[r²SCAN] Ti5Ge4 in P63/mcm: energy above competing phases = 21 meV/atom, states at Fermi level = 0.53 per eV per atom
[r²SCAN] Ir4GeSb3 in P21/m (remark: with spin-orbit coupling): energy above competing phases = 103 meV/atom
[r²SCAN] Al5Si18C20PN4 in Pm: energy above competing phases = 45 meV/atom
[r2SCAN+rVV10] Ca16Si3Sb2Te7 in P1: energy above competing phases = 48 meV/atom
[HSE] CoNi2Bi3O8 in Pmc2_1 (remark: with spin-orbit coupling): energy above competing phases = 88 meV/atom
[r²SCAN] Sc18Hf4Zn41 in P3: energy above competing phases = 23 meV/atom, states at Fermi level = 0.54 per eV per atom
[r2SCAN+rVV10] Sn5O6 in P21/c (remark: with spin-orbit coupling): energy above competing phases = 42 meV/atom
[r2SCAN+rVV10] Tl3SbSe4 in I-43m (remark: with spin-orbit coupling): energy above competing phases = 43 meV/atom